Simulation summary

SrCr₂O₄ in Fd-3m / DFT (PBE) / ΔE_f: -2.1 eV per atom
KCuTe in Cmcm / DFT (PBE) / ΔE_f: -0.5 eV per atom
Ce₂BiN₂ in I4/mmm / r2SCAN meta-GGA / ΔE_f: -1.5 eV per atom
RaPr₂W₂O₁₀ in Ccce / r2SCAN meta-GGA / ΔE_f: -3.0 eV per atom
MnCu₄P₂ in P4₂/mnm / r²SCAN+rVV10 / ΔE_f: -0.2 eV per atom
K₂LiMnF₆ in I4/mmm / r²SCAN+U / ΔE_f: -3.1 eV per atom
CeLuNp₂O₆ in R3 / r2SCAN meta-GGA / ΔE_f: -3.5 eV per atom
Cs₄MnSeCl₄ in P-4m2 / r²SCAN+rVV10 / ΔE_f: -2.0 eV per atom
SrMgCu2P2 in P63/mmc / HSE06 hybrid DFT / ΔE_f: -0.7 eV per atom
BePdF₆ in P-1 / r2SCAN meta-GGA / ΔE_f: -2.1 eV per atom
stannite Cu₂CdSnSe₄ / DFT (PBE) / ΔE_f: -0.4 eV per atom
Hf₃TeSe₂S₃ in Cc / r²SCAN+rVV10 / ΔE_f: -1.6 eV per atom
trigonal Ge₂Sb₂Te₅ / DFT (PBE) / ΔE_f: -0.1 eV per atom; vs experimental value: formation enthalpy = -96.16 kJ/mol (layered tetradymite-like, 298 K, silver-saturated, extrapolated from 455-505 K, EMF of galvanic cells)
GdPtSi₂ in Cmcm / r2SCAN meta-GGA / ΔE_f: -1.0 eV per atom
RbNbO3 in P-1 / DFT (PBE) / ΔE_f: -2.5 eV per atom
MoNCl3 in P42nm / rev-vdW-DF2 / ΔE_f: -0.8 eV per atom
CoVSe₂ in P-4m2 / r2SCAN meta-GGA / ΔE_f: -0.6 eV per atom
LuOs in Pm-3m / r2SCAN meta-GGA / ΔE_f: -0.2 eV per atom
W7Al in P4/mmm / r2SCAN meta-GGA / ΔE_f: 0.1 eV per atom
NaLiTe in P6₃/mmc / r2SCAN meta-GGA / ΔE_f: -1.1 eV per atom
YCo2B2 in C2/c / DFT (PBE) / ΔE_f: -0.5 eV per atom
LaMnGa₂Al in I-4m2 / r2SCAN meta-GGA / ΔE_f: -0.6 eV per atom
CsAsTeO₆ in P312 / r2SCAN meta-GGA / ΔE_f: -1.4 eV per atom
GdO(OH) in Pca2₁ / r²SCAN+rVV10 / ΔE_f: -2.8 eV per atom
EuAsO₄ in I4₁/amd / HSE06+D3 / ΔE_f: -2.3 eV per atom
SrCa₄As₂Te in I4/mcm / DFT (PBE) / ΔE_f: -1.1 eV per atom
AgTiO₂F in Pnma / r2SCAN meta-GGA / ΔE_f: -2.4 eV per atom
YSb(BO₃)₂ in R-3 / DFT (PBE) / ΔE_f: -2.4 eV per atom
Li₂WSe₄ in I-42m / r2SCAN meta-GGA / ΔE_f: -0.8 eV per atom
IrTa₃S₆ in P6₃/mcm, no spin / r2SCAN meta-GGA / ΔE_f: -1.1 eV per atom
LuBr₃ in R-3c / r²SCAN+rVV10 / ΔE_f: -2.0 eV per atom
TlGa4AsP4 in P1 / r²SCAN+rVV10 / ΔE_f: -0.4 eV per atom